- Y2MgAl3 [P63/mmc]: DFT (r2SCAN) density of electronic states at ε<sub>F</sub> 0.69 per eV per atom
- hexagonal yttrium zirconium iridium telluride Y<sub>3</sub>Zr<sub>3</sub>IrTe<sub>2</sub> [P-62m, No. 189]: DFT (r2SCAN) density of electronic states at ε<sub>F</sub> 0.79 per eV per atom
- orthorhombic Y-Ag compound Y<sub>3</sub>Ag [Immm, No. 71]: DFT (r2SCAN) density of electronic states at ε<sub>F</sub> 1.19 per eV per atom
- tetragonal Ni-Ru-Ga compound Ni<sub>4</sub>RuGa<sub>5</sub> [P4/mmm, No. 123]: DFT (r2SCAN) density of electronic states at ε<sub>F</sub> 0.44 per eV per atom
- YSe [P63/mmc]: DFT (r2SCAN) density of electronic states at ε<sub>F</sub> 0.29 per eV per atom
- Ca3LaSn2 [Pmc21]: DFT (r2SCAN) density of electronic states at ε<sub>F</sub> 0.43 per eV per atom
- Y11Ag4In9 [Cmmm]: DFT (r2SCAN) density of electronic states at ε<sub>F</sub> 0.59 per eV per atom
- orthorhombic Hf-Au-Al compound Hf<sub>2</sub>Au<sub>8</sub>Al [Immm, No. 71]: DFT (r2SCAN) density of electronic states at ε<sub>F</sub> 0.28 per eV per atom
- B11 AgTi: DFT (r2SCAN) density of electronic states at ε<sub>F</sub> 0.56 per eV per atom
- orthorhombic GeNi<sub>4</sub>P [Pnma, No. 62]: DFT (r2SCAN) density of electronic states at ε<sub>F</sub> 0.40 per eV per atom
- orthorhombic La-Ni-Cu compound La<sub>3</sub>Ni<sub>2</sub>Cu<sub>3</sub> [Cmcm, No. 63]: DFT (r2SCAN) density of electronic states at ε<sub>F</sub> 0.67 per eV per atom
- Zr6NiZn2 [P-62m]: DFT (r2SCAN) density of electronic states at ε<sub>F</sub> 0.92 per eV per atom
- MgRuSn [P4/nmm]: DFT (r2SCAN) density of electronic states at ε<sub>F</sub> 0.41 per eV per atom
- tetragonal copper iron sulfide Cu<sub>3</sub>FeS<sub>4</sub> [I-42m, No. 121]: DFT (r2SCAN) density of electronic states at ε<sub>F</sub> 0.47 per eV per atom
- rhombohedral Ca-La-Y compound CaLaY<sub>2</sub> [R-3m, No. 166]: DFT (r2SCAN) density of electronic states at ε<sub>F</sub> 1.31 per eV per atom
- orthorhombic vanadium iron silicide VFe<sub>14</sub>Si [Cmmm, No. 65]: DFT (r2SCAN) density of electronic states at ε<sub>F</sub> 0.54 per eV per atom
- orthorhombic Y-Ru-Cu compound YRuCu [Imma, No. 74]: DFT (r2SCAN) density of electronic states at ε<sub>F</sub> 0.56 per eV per atom
- tetragonal indium telluride In<sub>11</sub>Te<sub>16</sub> [P-4m2, No. 115]: r²SCAN+rVV10 density of electronic states at ε<sub>F</sub> 0.16 per eV per atom
- Al8Fe2Ce [Pbam]: DFT (r2SCAN) density of electronic states at ε<sub>F</sub> 0.31 per eV per atom
- tetragonal Ba-Mg-In-Sn compound BaMg<sub>2</sub>InSn [P4/nmm, No. 129]: DFT (r2SCAN) density of electronic states at ε<sub>F</sub> 0.31 per eV per atom
- orthorhombic AtBr<sub>2</sub>Zr [Ama2, No. 40]: r²SCAN+rVV10 density of electronic states at ε<sub>F</sub> 0.11 per eV per atom
- orthorhombic Ti-Zn-Al compound Ti<sub>6</sub>Zn<sub>5</sub>Al [Cmmm, No. 65]: DFT (r2SCAN) density of electronic states at ε<sub>F</sub> 0.61 per eV per atom
- orthorhombic hafnium zirconium nitride Hf<sub>6</sub>Zr<sub>3</sub>N [Cmc2<sub>1</sub>, No. 36]: DFT (r2SCAN) density of electronic states at ε<sub>F</sub> 0.64 per eV per atom
- monoclinic Ba-Mg-Ga compound Ba<sub>3</sub>MgGa<sub>2</sub> [P2<sub>1</sub>/c, No. 14]: DFT (r2SCAN) density of electronic states at ε<sub>F</sub> 0.61 per eV per atom